Computed values

Ba6Bi3O2 (No. 139)
functional: r2SCAN+rVV10
bulk modulus B: 35 GPa

ordered CdSnAs1.5P0.5 (No. 5)
functional: r2SCAN+rVV10
bulk modulus B: 60 GPa

W2AlC (No. 194)
functional: DFT (r2SCAN)
bulk modulus B: 193 GPa

Ca2Pd2Bi (No. 71)
functional: r2SCAN+rVV10
bulk modulus B: 70 GPa

ScZr3 (Pm-3m)
functional: DFT (r2SCAN)
bulk modulus B: 80 GPa

Rh7Zn (No. 225)
functional: DFT (r2SCAN)
bulk modulus B: 259 GPa

LiTa6O15 (No. 26)
functional: DFT (r2SCAN)
bulk modulus B: 178 GPa

γ-pearl ash
functional: r2SCAN+rVV10
bulk modulus B: 37 GPa

Ni7B3 (P63mc)
functional: DFT (r2SCAN)
bulk modulus B: 244 GPa

MnV2TeO7 (No. 2)
functional: DFT (r2SCAN)
bulk modulus B: 70 GPa

Pd4Au3Pb (Fmmm)
functional: DFT (r2SCAN)
bulk modulus B: 151 GPa

La3Cu4Ge4 (Immm)
functional: DFT (r2SCAN)
bulk modulus B: 91 GPa

Mg4Ti5MoO16 (P1)
functional: DFT (r2SCAN)
bulk modulus B: 135 GPa

SrCuSn2 (No. 63)
functional: DFT (r2SCAN)
bulk modulus B: 55 GPa

Li6CdBi5 (No. 10)
functional: r2SCAN+rVV10
bulk modulus B: 37 GPa

Rh3CuAl2 (No. 123)
functional: DFT (r2SCAN)
bulk modulus B: 212 GPa

La4Pb2C (I4/mmm)
functional: DFT (r2SCAN)
bulk modulus B: 54 GPa

CaGd2Ni2Sn7 (Cmmm)
functional: DFT (r2SCAN)
bulk modulus B: 71 GPa

ScZr3O (No. 221)
functional: r2SCAN+rVV10
bulk modulus B: 122 GPa

ThTaN3 (No. 62)
functional: r2SCAN+rVV10
bulk modulus B: 262 GPa

Sr5Al10Si14O48 (No. 1)
functional: DFT (r2SCAN)
bulk modulus B: 78 GPa

AgCd32Be7Te40 (No. 82)
functional: r2SCAN+rVV10
bulk modulus B: 45 GPa

KAg3Mn(CN)6 (No. 149)
functional: DFT (r2SCAN)
bulk modulus B: 27 GPa

CaNb3O6 (No. 71)
functional: r2SCAN+rVV10
bulk modulus B: 191 GPa